When ThCr2Si2-type Rh2BaAs2 is calculated with PBEsol+DMFT, the maximum PM-phase persistent d-shell moment is 0.081 μ_B, the maximum equal-time d-shell moment is 1.212 μ_B and the m*/m_band is 1.076.
When infinite-layer CuCaO2 (uniaxially strained by +0.75% along [110]) is calculated with PBEsol+DMFT, the maximum PM-phase persistent d-shell moment is 0.239 μ_B, the maximum equal-time d-shell moment is 0.793 μ_B and the m*/m_band is 2.098.
We ran PBEsol+DMFT on MnPtNi4 (Cmmm) (-1.5% uniaxial strain along [100]) and found that its maximum PM-phase persistent d-shell moment is 3.673 μ_B and its maximum equal-time d-shell moment is 3.816 μ_B.
We ran PBEsol+DMFT on Al3Cr (I4/mmm, #139) (remark: not the ground state) and found that its maximum PM-phase persistent d-shell moment is 1.620 μ_B and its maximum equal-time d-shell moment is 2.458 μ_B.
We ran PBEsol+DMFT on ZnCo4Hf3 (R-3m, #166) and found that its maximum PM-phase persistent d-shell moment is 0.462 μ_B, its maximum equal-time d-shell moment is 1.472 μ_B and its m*/m_band is 1.697.
We ran PBEsol+DMFT on Nb2Sc5O12 (C2/m, #12) ((100) biaxial strain, ε = -0.5%) and found that its maximum PM-phase persistent d-shell moment is 0.052 μ_B, its maximum equal-time d-shell moment is 1.411 μ_B and its m*/m_band is 1.097.
When Ti4C (Pm-3m, #221) is calculated with PBEsol+DMFT, the maximum PM-phase persistent d-shell moment is 0.660 μ_B, the maximum equal-time d-shell moment is 1.770 μ_B and the m*/m_band is 1.420.
We ran PBEsol+DMFT on Nb3Ta2HfC6 (P4/mmm, #123) and found that its maximum PM-phase persistent d-shell moment is 0.040 μ_B, its maximum equal-time d-shell moment is 1.656 μ_B and its m*/m_band is 1.035.
We ran PBEsol+DMFT on SRO (Imma, #74) and found that its maximum PM-phase persistent d-shell moment is 1.209 μ_B, its maximum equal-time d-shell moment is 1.851 μ_B and its m*/m_band is 2.575.
When MnAu2GeS4 (I-4, #82) is calculated with PBEsol+DMFT, the maximum PM-phase persistent d-shell moment is 4.744 μ_B and the maximum equal-time d-shell moment is 4.772 μ_B.
We ran PBEsol+DMFT on Fe2BiLaO6 (R32, #155) and found that its maximum PM-phase persistent d-shell moment is 4.654 μ_B and its maximum equal-time d-shell moment is 4.685 μ_B.
When MoW4C4 (I4/m, #87) (lattice parameters set to Ta4MoC4 values) is calculated with PBEsol+DMFT, the maximum PM-phase persistent d-shell moment is 0.131 μ_B, the maximum equal-time d-shell moment is 1.761 μ_B and the m*/m_band is 1.039.